Computed values

V5GaB2 [I4/mcm] was studied in DFT (r2SCAN), where its electrons per atom (filled shells, B 2p) equals 2.7 and its band centre from the Fermi level (filled shells, B 2p) equals -3.38 eV.
Within DFT (r2SCAN), Ge14Si15P3 [P1] is found to have an electrons per atom (filled shells, Ge 4s) of 1.3, a band centre from the Fermi level (filled shells, Ge 4s) of -10.08 eV, an electrons per atom (filled shells, Ge 4p) of 2.7, a band centre from the Fermi level (filled shells, Ge 4p) of -4.66 eV, an electrons per atom (filled shells, Si 3p) of 2.7 and a band centre from the Fermi level (filled shells, Si 3p) of -4.97 eV.
Sr3Al2Bi4 [C2/c] was studied in r2SCAN+rVV10, where its electrons per atom (filled shells, Al 3p) equals 1.9, its electrons per atom (filled shells, Bi 6s) equals 1.7, its band centre from the valence band top (filled shells, Bi 6s) equals -11.03 eV, its electrons per atom (filled shells, Bi 6p) equals 4.3 and its band centre from the valence band top (filled shells, Bi 6p) equals -2.27 eV.
Within DFT (r2SCAN), Ba2CaUO6 [P2_1/c] is found to have an electrons per atom (filled shells, O 2p) of 4.9 and a band centre from the valence band top (filled shells, O 2p) of -1.62 eV.
Ta2Co2Rh [P4/mbm] was studied in DFT (r2SCAN), where its electrons per atom (filled shells, Ta 5d) equals 4.0, its band centre from the Fermi level (filled shells, Ta 5d) equals -2.88 eV, its electrons per atom (filled shells, Co 3d) equals 7.9, its band centre from the Fermi level (filled shells, Co 3d) equals -2.17 eV, its electrons per atom (filled shells, Rh 4d) equals 8.2 and its band centre from the Fermi level (filled shells, Rh 4d) equals -2.56 eV.
Within DFT (r2SCAN), Na5Nd4Ge4O16F [I-4] is found to have an electrons per atom (filled shells, Nd 5d) of 1.2, a band centre from the valence band top (filled shells, Nd 5d) of -2.36 eV, an electrons per atom (filled shells, Ge 4s) of 0.6, a band centre from the valence band top (filled shells, Ge 4s) of -6.14 eV, an electrons per atom (filled shells, Ge 4p) of 1.0 and a band centre from the valence band top (filled shells, Ge 4p) of -3.27 eV.
Within DFT (r2SCAN), NiIr5S8 [F-43m] is found to have an electrons per atom (filled shells, Ni 3d) of 8.8, a band centre from the Fermi level (filled shells, Ni 3d) of -1.69 eV, an electrons per atom (filled shells, Ir 5d) of 7.6, a band centre from the Fermi level (filled shells, Ir 5d) of -3.29 eV, an electrons per atom (filled shells, S 3p) of 4.4 and a band centre from the Fermi level (filled shells, S 3p) of -5.18 eV.
Ce6OsBr10 [P-1] was studied in r2SCAN+U, where its electrons per atom (filled shells, Ce 5d) equals 1.8, its band centre from the valence band top (filled shells, Ce 5d) equals -3.30 eV, its electrons per atom (filled shells, Ce 4f) equals 1.2, its band centre from the valence band top (filled shells, Ce 4f) equals -1.36 eV, its electrons per atom (filled shells, Os 5d) equals 6.8 and its band centre from the valence band top (filled shells, Os 5d) equals -2.31 eV.
Cs3LaPu2S6 [C2/m] was studied in r2SCAN+rVV10, where its electrons per atom (filled shells, Cs 5p) equals 5.9, its band centre from the valence band top (filled shells, Cs 5p) equals -9.26 eV, its electrons per atom (filled shells, La 5d) equals 1.7, its electrons per atom (filled shells, La 4f) equals 0.2, its band centre from the valence band top (filled shells, La 4f) equals -2.15 eV and its electrons per atom (filled shells, Pu 6d) equals 2.0.
Within r2SCAN+U, Ca2MnO4 (dicalcium manganate) [I4_1/acd] is found to have an electrons per atom (filled shells, Mn 3d) of 4.8, a band centre from the valence band top (filled shells, Mn 3d) of -3.80 eV, an electrons per atom (filled shells, O 2p) of 5.2 and a band centre from the valence band top (filled shells, O 2p) of -1.97 eV.
Sr5Ga5Bi [P-6m2] was studied in DFT (r2SCAN), where its electrons per atom (filled shells, Ga 4s) equals 1.2, its band centre from the Fermi level (filled shells, Ga 4s) equals -6.22 eV, its electrons per atom (filled shells, Ga 4p) equals 2.6, its electrons per atom (filled shells, Bi 6s) equals 1.8, its band centre from the Fermi level (filled shells, Bi 6s) equals -11.08 eV and its electrons per atom (filled shells, Bi 6p) equals 4.8.
Within DFT (r2SCAN), Co4Ga3Ge [P4/mmm] is found to have an electrons per atom (filled shells, Co 3d) of 8.0, a band centre from the Fermi level (filled shells, Co 3d) of -1.88 eV, an electrons per atom (filled shells, Ga 4s) of 1.0, a band centre from the Fermi level (filled shells, Ga 4s) of -7.83 eV, an electrons per atom (filled shells, Ga 4p) of 2.4 and a band centre from the Fermi level (filled shells, Ga 4p) of -4.68 eV.
Within DFT (r2SCAN), HfRu2RhB [P4/mmm] is found to have an electrons per atom (filled shells, B 2p) of 2.4 and a band centre from the Fermi level (filled shells, B 2p) of -4.73 eV.
Within DFT (r2SCAN), Fe2RhGa [F-43m] is found to have an electrons per atom (filled shells, Fe 3d) of 6.7, a band centre from the Fermi level (filled shells, Fe 3d) of -2.62 eV, an electrons per atom (filled shells, Rh 4d) of 8.4, a band centre from the Fermi level (filled shells, Rh 4d) of -3.14 eV, an electrons per atom (filled shells, Ga 4s) of 1.2 and a band centre from the Fermi level (filled shells, Ga 4s) of -7.67 eV.
NiAuZn [I4mm] was studied in DFT (r2SCAN), where its electrons per atom (filled shells, Ni 3d) equals 9.0, its band centre from the Fermi level (filled shells, Ni 3d) equals -1.43 eV, its electrons per atom (filled shells, Au 5d) equals 9.7, its band centre from the Fermi level (filled shells, Au 5d) equals -4.98 eV, its electrons per atom (filled shells, Zn 3d) equals 10 and its band centre from the Fermi level (filled shells, Zn 3d) equals -7.56 eV.
Zr2InN [R-3m] was studied in DFT (r2SCAN), where its electrons per atom (filled shells, N 2p) equals 4.0 and its band centre from the Fermi level (filled shells, N 2p) equals -5.43 eV.